A Ga atom (bonded to 4 O; 3.98 Å from the defect) at an O vacancy (charge +2; the missing O was bonded to 1 In and 2 Zn; nearest metals Zn at 2.2 Å, In at 2.4 Å, Zn at 3.0 Å, Ga at 3.1 Å and Ga at 3.2 Å) in a-InGaZnO4 at a low density of 5.24 g/cm³ was studied in r2SCAN meta-GGA (remark: such values missed their lab check; a learned potential made the glass), where its quadrupole coupling C_Q of ⁷¹Ga equals -15.8 MHz and its field-gradient asymmetry η equals 0.51.